First-principles data

| compound | space group | system | theory | average volume per atom [Å3/atom] |
|---|---|---|---|---|
| ordered Zr0.25Ti0.75O2 | No. 10 | biaxially strained by +1.5% in the (100) plane | PET-OMAD-S (machine-learned potential) | 11 |
| Li2Ag4O3 | No. 164 | - | PBE+D3(BJ) | 12 |
| ordered Sn2.5Ge1.5C | No. 8 | - | PET-MAD-S 1.6 (machine-learned potential) | 23 |
| Ag2CrI6O18 | No. 148 | - | PBE+U | 15 |
| ordered Si0.5Ge0.5 | No. 51 | biaxially strained by -0.5% in the (001) plane | PBE | 22 |
| Cd7S2Se5 | No. 71 | ordered Immm structure with 43% unlike-atom pairs | PET-MAD-S 1.6 (machine-learned potential) | 22 |
| Zr2V3W4Mo | No. 35 | uniaxial strain ε = +2% along [010] | r2SCAN | 16 |
| SrCaSn2O6 | Imm2 | - | MACE-MPA-0 (machine-learned potential) | 13 |
| Cu2NF | No. 115 | at 5 GPa | r2SCAN | 11 |
| YSc2AlN4 | No. 12 | biaxially strained by -1% in the (100) plane | PET-OMat-S (machine-learned potential) | 12 |
| W2MoGeSi5 | No. 8 | biaxially strained by +1% in the (001) plane | PET-OMAD-S (machine-learned potential) | 14 |
| GaAl2BN4 | No. 6 | - | PBE | 10 |